Simulation summary

* 4H-SiC, iron atom occupying a silicon lattice site (Fe_Si), 4H polytype, charge -1, spin 5/2, on the hexagonal site of Si, about C3v symmetry, nucleus: Si with 4 C at 1.84 to 1.90 Å, 3.08 Å from the atom with the most spin, mean of 6 alike: HSE06 (remark: the isotropic part lacks core polarization) principal ²⁹Si hyperfine value (smallest in size) -3.02 MHz, principal ²⁹Si hyperfine value (middle in size) -3.34 MHz, principal ²⁹Si hyperfine value (largest in size) -4.97 MHz
* β-Si3N4 in P63/m, Al on Si's site next to interstitial O, charge 0, spin 1/2, about C1 symmetry, nucleus: Si with 4 N at 1.71 to 1.81 Å, 2.67 Å from the atom with the most spin: HSE06 (remark: the isotropic part lacks core polarization) principal ²⁹Si hyperfine value (smallest in size) -18.2 MHz, principal ²⁹Si hyperfine value (middle in size) -18.4 MHz, principal ²⁹Si hyperfine value (largest in size) -26.5 MHz
* Si, silicon self-interstitial (Si_i), charge +1, spin 1/2, about C3v symmetry, nucleus: Si with 4 Si at 2.35 to 2.39 Å, 5.19 Å from the atom with the most spin: HSE06 (remark: this charge is never the stable one; rough, as it's sensitive to the k-mesh; the isotropic part lacks core polarization) principal ²⁹Si hyperfine value (smallest in size) -8.74 MHz, principal ²⁹Si hyperfine value (middle in size) -8.74 MHz, principal ²⁹Si hyperfine value (largest in size) -14.0 MHz
* alpha-quartz SiO2 in P3221, As on Si's site next to interstitial H, charge -1, spin 1/2, about C1 symmetry, nucleus: Si with 4 O at 1.60 to 1.63 Å, 3.04 Å from the atom with the most spin: HSE06 (remark: this charge is never the stable one; the isotropic part lacks core polarization) principal ²⁹Si hyperfine value (smallest in size) -10.3 MHz, principal ²⁹Si hyperfine value (middle in size) -10.5 MHz, principal ²⁹Si hyperfine value (largest in size) -13.5 MHz